Simulation summary

PW91 predicts that tetragonal NbP4 (P4/mmm) has a density of states within about 0.4 eV of the Fermi level of 0.389 states/eV per atom.